According to mBEEF, UBiTe (space group P4/nmm) (+1% biaxial strain in the (001) plane) has a DOS within ~0.2 eV of E_F of 0.945 states/eV per atom, an electron spin polarization in an energy window around E_F of 78.53 % and a maximum local spin moment of 2.710 μ_B.
According to DFT (PBEsol), AlBNSb (space group P3m1) has a DOS within ~0.4 eV of E_F of 0.157 states/eV per atom.
At the N12 level, MoMnCu6 (space group P-6m2) (remark: not the ground state; doubtful: it includes the strain energy of another functional's geometry) shows an E_form of 0.30 eV atom⁻¹.
According to SevenNet-0 (machine-learned potential), Y3Pd2Cd (space group P4/mmm) (remark: without LO-TO splitting) has a highest-frequency Γ mode without LO–TO splitting of 162 cm^-1.